When the (010) surface of Pd6AgZn2 (Fmmm) (10.9 Å film) is calculated with DFT (PBEsol), the E$_{vac}$ − E$_F$ is 5.06 eV.

When an atomically thin sheet of AgP$_2$F$_{12}$ is calculated with r2SCAN meta-GGA, the E$_{vac}$ − E$_F$ is 9.84 eV.